Computed values

When Ta2Cr2TiC5 (space group I4/mmm) is calculated with r2SCAN, the density is 9.198 g/cm³, the mean distance to the nearest neighbour is 2.099 Å, the lattice constant a is 3.087 Å, the lattice constant c is 21.74 Å and the mean distance from the Cr site to its 6 nearest neighbours is 2.170 Å. We ran PBE on Cu3AgBr4 (space group P-43m) ((001) in-plane biaxial strain of +1%) and found that its density is 5.012 g/cm³, its mean distance to the nearest neighbour is 2.529 Å, its shortest distance from Ag to its first shell of neighbours is 2.709 Å, its longest distance from Ag to its first shell of neighbours is 2.709 Å and its strain normal to the (001) plane is -1.553 %. When HfN (space group P6_3/mmc) is calculated with PBE, the density is 13.68 g/cm³, the lattice constant a is 3.150 Å and the mean distance from the Hf site to its 6 nearest neighbours is 2.271 Å. Measurements on HfN (Fm-3m) find a density of 14 g/cm³. We ran PBE on ScBi2AlO6 (space group R3) and found that its density is 5.927 g/cm³, its mean distance to the nearest neighbour is 1.991 Å, its lattice constant a is 5.268 Å, its lattice constant c is 20.49 Å and its mean distance from the Bi site to its 6 nearest neighbours is 2.821 Å. We ran PBE+D3(BJ) on BiPTe2 (space group P3m1) and found that its density is 7.369 g/cm³, its mean distance to the nearest neighbour is 2.885 Å, its lattice constant a is 4.131 Å, its lattice constant c is 22.65 Å and its mean distance from the P site to its first shell of neighbours is 2.823 Å. When AlBNSb (space group Cm) is calculated with r2SCAN+rVV10, the density is 4.601 g/cm³, the mean distance to the nearest neighbour is 1.863 Å, the lattice constant a is 16.68 Å, the lattice constant b is 3.117 Å, the lattice constant c is 4.837 Å and the β of the conventional cell is 94.90 °. When Pb2Ge2SSeTe2 (space group Pm) is calculated with rev-vdW-DF2, the density is 6.719 g/cm³, the mean distance to the nearest neighbour is 2.787 Å, the lattice constant a is 4.614 Å, the lattice constant b is 4.164 Å, the lattice constant c is 12.06 Å and the β of the conventional cell is 98.83 °. When Mg2AlVO6 (space group Cc) is calculated with PBE, the density is 3.151 g/cm³, the mean distance to the nearest neighbour is 1.804 Å, the lattice constant a is 10.56 Å, the lattice constant b is 8.446 Å, the lattice constant c is 5.713 Å and the β of the conventional cell is 112.9 °. When Cu2ScAlO4 (space group P2/m) is calculated with PBEsol, the density is 4.851 g/cm³, the mean distance to the nearest neighbour is 1.871 Å, the lattice constant a is 5.287 Å, the lattice constant b is 3.027 Å, the lattice constant c is 5.903 Å and the β of the conventional cell is 107.6 °. When HfMoN2 (space group P-6m2) is calculated with PBEsol, the density is 11.86 g/cm³, the mean distance to the nearest neighbour is 2.180 Å, the lattice constant a is 2.978 Å, the lattice constant c is 5.515 Å and the mean distance from the Mo site to its 6 nearest neighbours is 2.156 Å. When ScAlN2 (space group P3m1) is calculated with r2SCAN, the density is 3.351 g/cm³, the mean distance to the nearest neighbour is 1.957 Å, the lattice constant a is 3.299 Å, the lattice constant c is 15.76 Å and the mean distance from the Sc site to its 4 nearest neighbours is 2.062 Å. We ran PBE+D3(BJ) on Hf2SSeTe2 (space group P3m1) (P3m1 ordering, 10% unlike pairs) and found that its density is 7.779 g/cm³, its mean distance to the nearest neighbour is 2.707 Å, its lattice constant a is 3.760 Å and its lattice constant c is 25.21 Å. We ran PBE+D3(BJ) on Sn3S4Se2 (space group P3m1) and found that its density is 5.060 g/cm³, its mean distance to the nearest neighbour is 2.619 Å, its lattice constant a is 3.720 Å and its lattice constant c is 17.58 Å. We ran PBEsol on Ir3Pt (space group Imm2) and found that its density is 22.32 g/cm³, its mean distance to the nearest neighbour is 2.707 Å, its lattice constant a is 2.726 Å, its lattice constant b is 8.946 Å, its lattice constant c is 4.709 Å and its mean distance from the Ir site to its 12 nearest neighbours is 2.727 Å. We ran PBE on SnF2 (space group P42/mnm) and found that its density is 4.380 g/cm³, its mean distance to the nearest neighbour is 2.404 Å, its lattice constant a is 5.552 Å, its lattice constant c is 3.855 Å and its shortest distance from Sn to another atom is 2.404 Å. Experiment gives SnF2 (monoclinic, C2/c) a density of 4.78 g/cm³ (292 K). We ran PBEsol on Ni2AgGe (space group Fm-3m) and found that its density is 9.726 g/cm³, its mean distance to the nearest neighbour is 2.547 Å, its lattice constant a is 5.881 Å and its mean distance from the Ag site to its 8 nearest neighbours is 2.547 Å.